Calculated properties

With DFT (PBEsol), we obtain for CuMn₂AsSe₄ [Cm, No. 8] (-2% biaxial strain in the (001) plane) a d_max from Mn to its first coordination shell of 2.474 Å and a (001) out-of-plane strain of 2.354 %.

Calculations on Sc₂BiAlO₆ [R3, No. 146] with DFT (PBEsol) yield an average volume per atom of 12 Å^3/atom.

With HSE06@PBE, we obtain for Li₂TaNbO₆ [R3̄, No. 148] (+2% biaxial strain in the (0001) plane) a computed band gap of 4.7 eV.

With RPBE, we obtain for TaMoS₂Se₂ [P6̄m2, No. 187] (-3% biaxial strain in the (0001) plane) a computed band gap of 0.0 eV.

Calculations on ErNi₁₀Si₂ [P4/nmm, No. 129] with DFT (PBE) (remark: 4f levels left out) yield a computed gap between occupied and unoccupied bands at the sampled k-points (may overestimate the band gap, reported as 0 below 0.1 eV) of 0.00 eV.

Calculations on TaNb₂WC₄ [R3m, No. 160] with DFT (PBEsol) yield an average DOS within approximately ±0.2 eV of the Fermi level of 0.354 states/eV per atom.

Calculations on Hf₃SnO₈ [Pmm2, No. 25] (-2% uniaxial strain along [100]) with DFT (PBE) yield an average volume per atom of 11 Å^3/atom.

Calculations on Sr₂ScNbO₆ [Amm2, No. 38] (-1.5% biaxial strain in the (010) plane) with MACE-MPA-0 (machine-learned potential) yield an energy relative to the unstrained structure of 5.010 meV atom⁻¹ and a mean biaxial stress (tension positive) of -3.918 GPa.